1. CdHgSSe (R3m), -1.5% uniaxial strain along [0001], other dimensions held: Stillinger-Weber (force field) lowest optical phonon at the zone centre (negative if imaginary) 65.18 cm⁻¹